{"formula": "Fe2SeS3", "sg": "Pm", "xc": "r2SCAN meta-GGA", "average electron effective mass [m_0]": 1.90}